Calculated properties

r2SCAN ΔSCF run on amorphous indium gallium zinc oxide with an atomic ratio of In:Ga:Zn = 3:1:2, In atom (with a share of the trapped electrons; neighbours O at 2.13, 2.17, 2.39 and 2.42 Å; nearest metal Zn at 2.63 Å; 2.0 Å from the defect) at an O vacancy (charge 0; the missing O was bonded to 3 In and 1 Zn; nearest metals Zn at 1.5 Å, In at 2.0 Å, In at 2.4 Å, In at 2.7 Å and In at 3.4 Å) (remark: not checked against measurements; a learned potential made the glass; includes a lasting rearrangement of the glass) finished: core-level In 3d binding-energy shift (relative to its element's mean in the defect-free film) = -0.45 eV
LAK ΔSCF on r2SCAN geometries run on a-In-Zn-O (cation ratio In:Zn = 1:1), In atom (neighbours O at 2.00, 2.13, 2.25 and 2.32 Å; H at 1.80 and 2.36 Å; nearest metal Zn at 2.96 Å; 1.8 Å from the defect) at an O vacancy holding two H (charge 0; as two H on metals; the missing O was bonded to 4 In; nearest metals In at 2.1 Å, In at 2.2 Å, In at 2.2 Å, In at 2.3 Å and Zn at 3.5 Å) (remark: not checked against measurements; a learned potential made the glass) finished: core-level In 3d binding-energy shift (relative to its element's mean in the defect-free film) = 0.00 eV